Simulation summary

Formula  Space group  System  observed  Method  Remark  Result
Al₃Sc₅  I4/mmm  (1 0 0) slab, 8.7 Å film  -  r2SCAN+rVV10  -  work function 3.5 eV
AgAuK₂O₄  Amm2  -  -  hybrid DFT (HSE06)  -  computed widest gap near the Fermi level 2.376 eV; computed gap between filled and empty levels 2.376 eV
MgLa3Al2  P4/mmm  -  -  r2SCAN+SOC  -  energy of formation -0.3 eV per atom
GaInZn  C2/m  (0 0 1) slab, 17.9 Å film  -  DFT (PBEsol)  -  work function 4.1 eV
LuFrS₂  R3̄m  -  -  HISS  -  volume 28 Å³ per atom
Mg3ScNi4  P4/mmm  neutral Mg vacancy (next to 5 Mg, 8 Ni and 1 Sc), 32-atom cell  -  DFT (r2SCAN)  -  mean outward shift of the defect site's first shell of neighbours -0.099 Å; largest shift of a host atom 0.239 Å
Al₅Mn₃  P4/mmm  -  -  DFT (PBEsol)  -  volume 13 Å³ per atom
Al₁₂W  Im3̄  Si-for-Al substitution (SiAl), 1 in 24  -  DFT (PBEsol)  doubtful  substitution energy 0.1 eV
PuP  Fm3̄m  -  saturation moment per atom = 0.385 μB (NaCl type, extrapolated to 0 K)  DFT (LDA)  -  net moment 2.4 μB per atom
AuSr₈As₅  I4̄  neutral Sr-site vacancy (VSr) (site 1 of 2), 28-atom cell  -  hybrid DFT (HSE06)  -  computed widest gap near the Fermi level 0.766 eV; computed gap between filled and empty levels 0.221 eV; net spin moment of the cell 2 μB; largest spin moment on one atom 0.484 μB
Rh₃IrMg₄  R3̄m  -  -  DFT (PBEsol)  -  density of states within about 0.4 eV of the Fermi level 0.809 states/eV per atom
LaGa2Si2  P-3m1  (10-11) surface, 13.0 Å film  -  r2SCAN+SOC  -  surface energy 1.0 J/m²
Pt₄RhV₃  Amm2  -  -  MACE-MPA-0 (machine-learned potential)  -  energy of formation -0.5 eV per atom
Ni6SnTeSe  I4mm  (100) surface, 3.7 Å film  -  hybrid DFT (HSE06)  -  density of states within about 0.2 eV of the Fermi level 0.433 states/eV per atom
SrCuP  P-6m2  neutral Cu-on-P antisite, 24-atom cell, from the pure elements  -  AM05  doubtful: it includes the strain energy of another functional's geometry  defect formation energy 3.0 eV
ScBi3Se6  P21/m  (010) surface, 4.0 Å film  -  DFT (PBEsol)  -  surface energy 0.3 J/m²
Ba2Nb5O9  P4/mmm  Cd substituting for Nb (5-fold site), 1 in 10  -  PET-OMat-S (machine-learned potential)  -  substitution energy 2.7 eV
SrRhGa  P4/nmm  (100) surface, 13.1 Å film  -  optB88-vdW  -  computed band gap 0.0 eV
Rh₃W  Pmmn  (0 0 1) slab, 4.7 Å film  -  hybrid DFT (HSE06)  -  work function 5.1 eV
MoNb₄S₁₀  R3m  neutral Nb-site vacancy (VNb) (site 3 of 4), 45-atom cell, from the pure elements  -  HSE06+D3(BJ)  doubtful: it includes the strain energy of another functional's geometry  defect formation energy 5.9 eV
MoRhCo2  P3m1  (11-20) surface, 6.6 Å film  -  r2SCAN+rVV10  -  computed band gap 0.0 eV
BiAu₂Pt₂Ba₂AsSb₂  Pm  -  -  DFT (PBEsol)  -  reflectance at 589 nm 46.38 %; refractive index at 589 nm 2.957; extinction coefficient at 589 nm 2.530; refractive index at 193 nm 1.508; extinction coefficient at 193 nm 2.000
MnCsO₆At  P312  neutral Cu interstitial (Cuᵢ), 27-atom cell  -  SOGGA  -  net spin moment of the cell 8 μB; largest spin moment on one atom 2.425 μB
SnCa₃Sr₃Si₂  P6̄2c  -  -  CAM-B3LYP  -  computed band gap 3.3 eV
InAg₃Mg₂  Cmmm  -  -  DFT (r2SCAN)  -  volume 19 Å³ per atom
Zn₅CdS₂Se₄  P1  Fe-for-Zn substitution (FeZn) (site 5 of 5), 1 in 10  -  DD-RSH-CAM  -  computed widest gap near the Fermi level 2.765 eV; computed gap between filled and empty levels 2.765 eV; net spin moment of the cell 4 μB; largest spin moment on one atom 3.722 μB
CdO  R3m  F substituting for O (site 1 of 3), 1 in 12  -  SevenNet-0+D3(BJ) (machine-learned potential)  -  substitution energy -1.2 eV
InNiPdMg  F4̄3m  -  -  MACE-MPA-0 (machine-learned potential)  -  shear modulus (Hill average) 33.57 GPa; Young's modulus (Hill average) 91.08 GPa; elastic constant C11 122.7 GPa; elastic constant C12 97.24 GPa; elastic constant C44 62.78 GPa; Poisson's ratio (Hill average) 0.356
Sn₂Hg₃Rb₂S₈  P1̄  -  -  optB88-vdW  doubtful  hole mass (harmonic mean over directions) 1.607 m_e
AuSb₂S₂  -  Te-for-Sb substitution (TeSb) (5-fold site) in a sheet, 1 in 8  -  DFT (PBEsol)  -  substitution energy 1.0 eV
Ni₄PtNb  F4̄3m  -  -  DFT (LDA)  doubtful: it includes the strain energy of another functional's geometry  energy of formation -0.4 eV per atom
BP  P4₂/mnm  -  BP (cubic, F-43m): formation enthalpy = -29 kcal/mol (295 K, from violet phosphorus)  r2SCAN-L  -  energy of formation -0.3 eV per atom